[HSE] oxygen vacancy in TaN(001)/a-SiO₂/TaN(001) stack with 4.0 extra O atoms per nm², site in the amorphous SiO₂ film with 2 Si bonds, 5.8 Å from the electrode's outermost plane at interface 2, 8.0×10¹³ cm⁻² (remark: one site in one model; not checked against measurements): formation energy at the electrode's Fermi level (against O2 molecules) = 4.87 eV, scavenging energy to move this site's O into the electrode (negative if favourable) (between the electrode's inner atoms) = 4.17 eV, scavenging energy to move this site's O into the electrode (negative if favourable) (in a vacancy of N that the electrode already has) = 3.84 eV, energy to move this site's O to the nearer interface (negative if favourable) = 1.56 eV
[HSE] Al_N in the TiN(001)/a-ZrO₂/TiN(001) stack with 5.2 excess O per nm², at interface 1, 1.8 Å from the electrode's outer plane, bonded to 5 Ti, 8.6×10¹³ per cm² (remark: one site in one model; the defect moves or rebonds away from this site; includes another atom's leaving its site; includes a wider rearrangement of the stack; a hybrid's energy for a metal is a doubtful reference; not checked against measurements): formation energy at the electrode's Fermi level (against fcc Al and N2 molecules) = -1.27 eV